Crystal & Space group & System & Method & Result \\
\hline
RhAl3 & Cmcm & on the lattice of AgAl3 & r²SCAN & near-Fermi-level density of states (DOS, window half-width ≈ 0.2 eV) 0.411 states/eV per atom \\
Ba1 Ga3 La2 & P4/mmm, #123 & - & PBEsol & near-Fermi-level density of states (DOS, window half-width ≈ 0.2 eV) 0.781 states/eV per atom; G$_{VRH}$ 24.45 GPa; Hill-averaged Young's modulus 62.12 GPa; single-crystal elastic constant C11 63.74 GPa; single-crystal elastic constant C12 33.25 GPa; single-crystal elastic constant C13 36.43 GPa \\
Ge1 Te1 & Cmc2$_{1}$, #36 & lattice parameters set to SiTe values & SCAN & near-Fermi-level density of states (DOS, window half-width ≈ 0.2 eV) 0.182 states/eV per atom; average v$_{F}$ 3.463 10⁵ m/s \\
MoNbRuCu & P2/m & on the lattice of TaNbRuCu & PBEsol & near-Fermi-level density of states (DOS, window half-width ≈ 0.2 eV) 0.812 states/eV per atom; average v$_{F}$ 4.081 10⁵ m/s; unscreened plasma energy averaged over polarisation directions 5.667 eV; orientation-averaged ρλ product 7.867 10⁻¹⁶ Ω m² \\
Cu1 Rh1 Ru1 Ta1 & F$\bar{4}$3m, #216 & - & PBEsol & near-Fermi-level density of states (DOS, window half-width ≈ 0.2 eV) 1.091 states/eV per atom; average v$_{F}$ 2.693 10⁵ m/s; G$_{VRH}$ 67.18 GPa; Hill-averaged Young's modulus 185.2 GPa; single-crystal elastic constant C11 288.1 GPa; single-crystal elastic constant C12 236.8 GPa \\
Al1 V2 & Cmcm, #63 & pressure: 9 GPa & HISS & near-Fermi-level density of states (DOS, window half-width ≈ 0.2 eV) 0.495 states/eV per atom \\
Mo2 O3 & R$\bar{3}$c, #167 & +1.5% uniaxial deformation along [11$\bar{2}$0], cell otherwise fixed & HSE06 & near-Fermi-level density of states (DOS, window half-width ≈ 0.2 eV) 0.107 states/eV per atom \\
Hf4ZnSnC2 & P-6m2 & - & HSEsol & near-Fermi-level density of states (DOS, window half-width ≈ 0.2 eV) 0.282 states/eV per atom \\